{"compound": "ScAuGa", "space_group": "P63/mmc", "system": "(11-20) surface, 8.8 Å film", "method": "mBEEF", "work function φ [eV]": 4.52}
{"compound": "Sr3Pd2As3 (110) surface", "space_group": "Cmcm", "system": "8.1 Å thick layer", "method": "DFT-PBEsol", "work function φ [eV]": 3.28}
{"compound": "YCo2P2 (100) surface", "space_group": "P4/nmm", "system": "3.9 Å thick layer", "method": "DFT-PBEsol", "work function φ [eV]": 4.04}
{"compound": "Sc3Zn4Si2 (10-10) surface", "space_group": "P-62m", "system": "5.6 Å thick layer", "method": "SOGGA", "work function φ [eV]": 3.44}
{"compound": "MgAg2Cu (100) surface", "space_group": "I4/mmm", "system": "10.0 Å thick layer", "method": "DFT-HSE06", "work function φ [eV]": 3.92}
{"compound": "Ta4CN", "space_group": "C2/m", "system": "(010) surface, 6.2 Å film", "method": "DFT-PBEsol", "work function φ [eV]": 3.75}
{"compound": "WAlO4", "space_group": "Cmmm", "system": "(010) surface, 13.3 Å film", "method": "r²SCAN+rVV10", "work function φ [eV]": 5.21}
{"compound": "CeC2", "system": "(110) film, t ≈ 10 Å, outermost Ce atoms replaced with Ca", "method": "DFT-r2SCAN", "remark": "doubtful", "work function φ [eV]": 2.86}
{"compound": "NbPtGe (010) surface", "space_group": "Pnma", "system": "3.9 Å thick layer", "method": "r²SCAN+SOC", "work function φ [eV]": 4.43}
{"compound": "Ba3Ag2Sn2 (010) surface", "space_group": "C2/m", "system": "4.9 Å thick layer", "method": "DFT-PBEsol", "work function φ [eV]": 1.88}
{"compound": "AgCu2Al4 (10-11) surface", "space_group": "R-3m", "system": "12.0 Å thick layer", "method": "DFT (LDA)", "work function φ [eV]": 4.45}
{"compound": "TaRuCoZn (110) surface", "space_group": "F-43m", "system": "12.7 Å thick layer", "method": "BLYP", "work function φ [eV]": 3.98}